DFT results

InGaZnO4 (R3m) with W on 6.25% of the Ga sites (7.7×10²⁰ cm⁻³), crystal with Ga and Zn in separate layers, periodic array of neutral dopants, at the undoped r2SCAN lattice, site symmetry 3m, no spin-orbit coupling; r2SCAN (remark: the same calculation in HSE06 missed its lab check; another form is close in energy, and other methods may prefer it); calculated ΔE$_g$ on doping (host-like band edges) 0.035 eV
wurtzite CdS (P6₃mc) in which Ga replaces 6.25% of the Cd atoms, a dopant density of 1.2×10²¹ cm⁻³, periodically repeated neutral impurity, at the pure host's r2SCAN+rVV10 lattice constants, SOC not included; HSE06 on r²SCAN geometries (remark: this method missed its lab check); calculated ΔE$_g$ on doping (host-like band edges) -0.342 eV